Calculated properties

Within transition-state theory on rev-vdW-DF2//r²SCAN+rVV10, the etch step Cl2(g) → Cl (on a further Ge) + Cl (on the site's own Ge), with the surface's Ge-Ge and Ge-Ge parted, and Ge-H formed (the first reaction of Cl2 near the Ge-Ge chain bond of (*Ge)(*GeH)2GeH) on Ge(110) surface with each topmost Ge atom bonded to one H atom (A_cell = 1.36 nm²) (remark: r2SCAN+rVV10 missed its lab check on barriers; a lower path may exist; another bond may react more easily) is found to have a log10 of the rate of crossing the barrier in s⁻¹ (from the gas at 1 Torr, per free site, 25 °C) of -2.9, a log10 of the rate of crossing the barrier in s⁻¹ (from the gas at 1 Torr, per free site, 250 °C) of -0.1, a log10 of the rate of crossing the barrier in s⁻¹ (from the gas at 1 Torr, per free site, 600 °C) of 1.5, a log10 of the rate constant of crossing the barrier in s⁻¹ (from the adsorbed state, 25 °C) of 3.0, a log10 of the rate constant of crossing the barrier in s⁻¹ (from the adsorbed state, 250 °C) of 7.3 and a log10 of the rate constant of crossing the barrier in s⁻¹ (from the adsorbed state, 600 °C) of 9.6. The ligand transfer F* + SnCl4 → Cl* + SnFCl3, which hands Cl to a top Si atom (originally bonded to 3 O and 1 F) on α-cristobalite SiO2(101) with 4.9 F per nm² (1.63 nm² cell) was studied in transition-state theory on HSE06-D3(BJ)//r²SCAN+rVV10 (remark: r2SCAN+rVV10 missed its lab check on barriers), where its log10 of the rate of crossing the barrier in s⁻¹ (from the gas at 1 Torr, per free site, 150 °C) equals -14.5, its log10 of the rate of crossing the barrier in s⁻¹ (from the gas at 1 Torr, per free site, 250 °C) equals -11.7, its log10 of the rate of crossing the barrier in s⁻¹ (from the gas at 1 Torr, per free site, 350 °C) equals -9.7, its log10 of the rate constant of crossing the barrier in s⁻¹ (from the adsorbed state, 150 °C) equals -7.8, its log10 of the rate constant of crossing the barrier in s⁻¹ (from the adsorbed state, 250 °C) equals -4.2 and its log10 of the rate constant of crossing the barrier in s⁻¹ (from the adsorbed state, 350 °C) equals -1.7. The etch step (*N)SiF3 + H2O(g) → *NH + SiF3(OH)(g) (H2O breaking the last Si-N back bond; once the site has reacted with 2 HF; the site also has a dative bond to *NH2) on β-Si₃N₄(101̄0) with surface group densities of 4.5 nm⁻² for NH₂ and 4.5 nm⁻² for NH (A_cell = 1.32 nm²) was studied in transition-state theory on RPBE//r²SCAN+rVV10 (remark: r2SCAN+rVV10 missed its lab check on barriers; a higher saddle may lie on the way), where its log10 of the rate of crossing the barrier in s⁻¹ (from the gas at 1 Torr, per free site, 25 °C) equals -9.5, its log10 of the rate of crossing the barrier in s⁻¹ (from the gas at 1 Torr, per free site, 250 °C) equals -4.8, its log10 of the rate of crossing the barrier in s⁻¹ (from the gas at 1 Torr, per free site, 600 °C) equals -2.2 and its log10 of the rate constant of crossing the barrier in s⁻¹ (from the adsorbed state, 25 °C) equals -1.8.